the reaction CH3CH2I* → C2H5* + I* on Mo(110) precovered with 1.7 PhEt per nm², 1.75 nm² cell, PhEt: ethylbenzene by rev-vdW-DF2 (remark: a structure isn't fully relaxed; the search may have missed a lower arrangement of the layer) → C-I distance in the transition state (breaking bond) 3.00 Å, magnitude of the transition state's imaginary frequency (rigid slab) 237 cm-1, net Bader charge on the adsorbate in the transition state -0.50 e, zero-point correction to the forward barrier -0.09 eV
the reaction CH3CH2I* → C2H5* + I* on Rh(111) precovered with 3.0 PF3 per nm², 1.01 nm² cell by rev-vdW-DF2 → C-I distance in the transition state (breaking bond) 2.62 Å, magnitude of the transition state's imaginary frequency (rigid slab) 287 cm-1, net Bader charge on the adsorbate in the transition state 0.26 e, zero-point correction to the forward barrier -0.08 eV